Computed values

Formula & Case & Theory & Remark & Result \\
\hline
missing oxygen atom in amorphous In-Ga-Zn oxide with In, Ga and Zn in the atomic ratio 1:1:2 & 162-atom sample no. 4, Fermi level at the conduction band minimum, against ½O2 & HSE06 hybrid DFT & a learned potential made the glass; not checked against measurements; corrected for the glass's own relaxation & E$_f$ + E$_m$ (lowest formation energy, long-range migration barrier), q = +2 3.60 eV \\
H_i in amorphous InGaZnO$_4$ & 168-atom sample no. 2, Fermi level at the conduction band minimum, against ½H2 & HSE06 hybrid DFT & a learned potential made the glass; the activation energy is too high, to judge by measurements & E$_f$ + E$_m$ (lowest formation energy, long-range migration barrier), q = +1 0.26 eV \\
interstitial hydrogen in amorphous indium gallium zinc oxide (In:Ga:Zn = 3:2:1) & 174-atom sample no. 7, Fermi level at the conduction band minimum, against ½H2 & HSE06 (relaxed in HSE06) & a learned potential made the glass; the activation energy is too high, to judge by measurements & E$_f$ + E$_m$ (lowest formation energy, long-range migration barrier), q = +1 0.20 eV \\
an O vacancy in amorphous In-Ga-Zn oxide (In:Ga:Zn = 1:2:1) & 171-atom sample no. 8, Fermi level at the conduction band minimum, against ½O2 & HSE06 hybrid DFT & a learned potential made the glass; not checked against measurements; the highest saddle's energy is only estimated; corrected for the glass's own relaxation & E$_f$ + E$_m$ (lowest formation energy, long-range migration barrier), q = +2 4.02 eV \\
interstitial H in non-crystalline In-Zn oxide of metal ratio In:Zn = 1:2 & 156-atom sample no. 6, Fermi level at the conduction band minimum, against ½H2 & HISS & a learned potential made the glass; the activation energy is too high, to judge by measurements; the highest saddle's energy is only estimated & E$_f$ + E$_m$ (lowest formation energy, long-range migration barrier), q = +1 0.52 eV \\
interstitial hydrogen in amorphous indium gallium zinc oxide (In:Ga:Zn = 5:1:3) & 168-atom sample no. 5, Fermi level at the conduction band minimum, against ½H2 & r2SCAN meta-GGA & a learned potential made the glass; the activation energy is too high, to judge by measurements & E$_f$ + E$_m$ (lowest formation energy, long-range migration barrier), q = +1 -0.12 eV \\
interstitial hydrogen in amorphous indium gallium zinc oxide (In:Ga:Zn = 1:1:4) & 156-atom sample no. 3, Fermi level at the conduction band minimum, against ½H2 & HISS & a learned potential made the glass; the activation energy is too high, to judge by measurements & E$_f$ + E$_m$ (lowest formation energy, long-range migration barrier), q = +1 0.76 eV \\
oxygen vacancy (V_O) in a-In$_2$O$_3$ & 180-atom sample no. 4, Fermi level at the conduction band minimum, against ½O2 & r2SCAN meta-GGA & a learned potential made the glass; not checked against measurements & E$_f$ + E$_m$ (lowest formation energy, long-range migration barrier), q = +2 1.99 eV \\
missing oxygen atom in amorphous In-Ga-Zn oxide with In, Ga and Zn in the atomic ratio 1:3:2 & 168-atom sample no. 5, Fermi level at the conduction band minimum, against ½O2 & HSE06 hybrid DFT & a learned potential made the glass; not checked against measurements & E$_f$ + E$_m$ (lowest formation energy, long-range migration barrier), q = +2 4.51 eV \\
O-site vacancy in 2:1 In:Ga amorphous oxide (cation atomic ratio) & 180-atom sample no. 1, Fermi level at the conduction band minimum, against ½O2 & HSE06 hybrid DFT & a learned potential made the glass; not checked against measurements & E$_f$ + E$_m$ (lowest formation energy, long-range migration barrier), q = +2 2.67 eV \\
O-site vacancy in 3:1 In:Ga amorphous oxide (cation atomic ratio) & 180-atom sample no. 5, Fermi level at the conduction band minimum, against ½O2 & r2SCAN meta-GGA & a learned potential made the glass; not checked against measurements; corrected for the glass's own relaxation & E$_f$ + E$_m$ (lowest formation energy, long-range migration barrier), q = +2 2.43 eV \\
interstitial hydrogen in amorphous indium gallium zinc oxide (In:Ga:Zn = 2:1:3) & 162-atom sample no. 4, Fermi level at the conduction band minimum, against ½H2 & DD-PBE0 & a learned potential made the glass; the activation energy is too high, to judge by measurements; the highest saddle's energy is only estimated & E$_f$ + E$_m$ (lowest formation energy, long-range migration barrier), q = +1 0.29 eV \\
interstitial H in non-crystalline In-Zn oxide of metal ratio In:Zn = 5:1 & 174-atom sample no. 5, Fermi level at the conduction band minimum, against ½H2 & r2SCAN meta-GGA & a learned potential made the glass; the activation energy is too high, to judge by measurements & E$_f$ + E$_m$ (lowest formation energy, long-range migration barrier), q = +1 -0.34 eV \\
O-site vacancy in 1:3 In:Zn amorphous oxide (cation atomic ratio) & 153-atom sample no. 4, Fermi level at the conduction band minimum, against ½O2 & HSE06 hybrid DFT & a learned potential made the glass; not checked against measurements & E$_f$ + E$_m$ (lowest formation energy, long-range migration barrier), q = +2 3.25 eV \\
interstitial H in non-crystalline Ga-Zn oxide of metal ratio Ga:Zn = 1:5 & mean over samples, Fermi level at the conduction band minimum, against ½H2 & DD-PBE0 & a learned potential made the glass; the activation energy is too high, to judge by measurements & E$_f$ + E$_m$ (lowest formation energy, long-range migration barrier), q = +1 0.90 eV \\
interstitial H in non-crystalline In-Zn oxide of metal ratio In:Zn = 1:5 & 150-atom sample no. 2, Fermi level at the conduction band minimum, against ½H2 & DD-PBE0 & a learned potential made the glass; the activation energy is too high, to judge by measurements & E$_f$ + E$_m$ (lowest formation energy, long-range migration barrier), q = +1 0.32 eV \\
interstitial H in non-crystalline In-Zn oxide of metal ratio In:Zn = 1:1 & mean over samples, Fermi level at the conduction band minimum, against ½H2 & HISS & a learned potential made the glass; the activation energy is too high, to judge by measurements & E$_f$ + E$_m$ (lowest formation energy, long-range migration barrier), q = +1 0.23 eV \\
an O vacancy in amorphous Ga-Zn oxide (Ga:Zn = 1:2) & 156-atom sample no. 3, Fermi level at the conduction band minimum, against ½O2 & DD-PBE0 & a learned potential made the glass; not checked against measurements; corrected for the glass's own relaxation & E$_f$ + E$_m$ (lowest formation energy, long-range migration barrier), q = +2 5.67 eV \\
an O vacancy in amorphous In-Ga-Zn oxide (In:Ga:Zn = 4:2:3) & 168-atom sample no. 2, Fermi level at the conduction band minimum, against ½O2 & HSE06 hybrid DFT & a learned potential made the glass; not checked against measurements & E$_f$ + E$_m$ (lowest formation energy, long-range migration barrier), q = +2 3.07 eV \\
interstitial hydrogen in amorphous indium gallium zinc oxide (In:Ga:Zn = 1:4:1) & 174-atom sample no. 6, Fermi level at the conduction band minimum, against ½H2 & HSE06 (relaxed in HSE06) & a learned potential made the glass; the activation energy is too high, to judge by measurements & E$_f$ + E$_m$ (lowest formation energy, long-range migration barrier), q = +1 0.85 eV \\
missing oxygen atom in amorphous In-Ga-Zn oxide with In, Ga and Zn in the atomic ratio 2:1:1 & 171-atom sample no. 1, Fermi level at the conduction band minimum, against ½O2 & DD-PBE0 & a learned potential made the glass; not checked against measurements; corrected for the glass's own relaxation & E$_f$ + E$_m$ (lowest formation energy, long-range migration barrier), q = +2 4.35 eV \\
interstitial H in non-crystalline Ga-Zn oxide of metal ratio Ga:Zn = 5:1 & 174-atom sample no. 4, Fermi level at the conduction band minimum, against ½H2 & HISS & a learned potential made the glass; the activation energy is too high, to judge by measurements & E$_f$ + E$_m$ (lowest formation energy, long-range migration barrier), q = +1 1.67 eV \\
H_i in amorphous Ga$_2$O$_3$ & 180-atom sample no. 1, Fermi level at the conduction band minimum, against ½H2 & HISS & a learned potential made the glass; the activation energy is too high, to judge by measurements & E$_f$ + E$_m$ (lowest formation energy, long-range migration barrier), q = +1 1.76 eV \\
missing oxygen atom in amorphous In-Ga-Zn oxide with In, Ga and Zn in the atomic ratio 2:3:1 & 174-atom sample no. 3, Fermi level at the conduction band minimum, against ½O2 & DD-PBE0 & a learned potential made the glass; not checked against measurements & E$_f$ + E$_m$ (lowest formation energy, long-range migration barrier), q = +2 4.62 eV \\